DFT results

tetragonal SnRh$_{4}$Sc$_{2}$Ge (P4/nmm)
functional: GGA-PBEsol
elastic modulus C$_{44}$: 87.26 GPa
ν$_{H}$: 0.314
longitudinal wave speed c$_{L}$ in a polycrystal: 5.519 km/s
transverse elastic wave velocity in the polycrystal: 2.875 km/s
Debye temperature from elastic constants: 385.4 K

tetragonal Pt$_{3}$RhLa$_{2}$Ge$_{4}$ (P-4m2)
functional: PET-OMAD-S (machine-learned potential)
elastic modulus C$_{44}$: 53.40 GPa
ν$_{H}$: 0.383
longitudinal wave speed c$_{L}$ in a polycrystal: 4.014 km/s
transverse elastic wave velocity in the polycrystal: 1.748 km/s
Debye temperature from elastic constants: 221.1 K

trigonal AlIn$_{3}$As$_{2}$Sb$_{2}$ (P3m1)
functional: PET-OMAD-S (machine-learned potential)
elastic modulus C$_{44}$: 19.90 GPa
ν$_{H}$: 0.306
Vickers hardness predicted by an empirical model: 3.257 GPa
longitudinal wave speed c$_{L}$ in a polycrystal: 3.809 km/s
transverse elastic wave velocity in the polycrystal: 2.014 km/s
Debye temperature from elastic constants: 216.1 K

Sn2Mg2SeTe3 (R-3m)
functional: PET-OMAD-S (machine-learned potential)
elastic modulus C$_{44}$: 38.07 GPa
ν$_{H}$: 0.267
longitudinal wave speed c$_{L}$ in a polycrystal: 3.773 km/s
transverse elastic wave velocity in the polycrystal: 2.128 km/s
Debye temperature from elastic constants: 235.0 K